With r²SCAN, we obtain for La1 N3 O3 Sr1 Ta2 (P1, triclinic) (remark: signs depend on the cell's orientation) an ions' part of the Pockels coefficient (r33) of 41.1 pm/V, an ions' part of the Pockels coefficient (r31) of -26.2 pm/V, an ions' part of the Pockels coefficient (r42) of 17.6 pm/V, an ions' part of the Pockels coefficient (r23) of 15.6 pm/V, an ions' part of the Pockels coefficient (r51) of 14.1 pm/V and an ions' part of the Pockels coefficient (r13) of 11.4 pm/V.

With r²SCAN, we obtain for Sc2WO6 (P321) (remark: signs depend on the cell's orientation) an ions' part of the Pockels coefficient (r11) of 0.50 pm/V and an ions' part of the Pockels coefficient (r41) of -0.51 pm/V.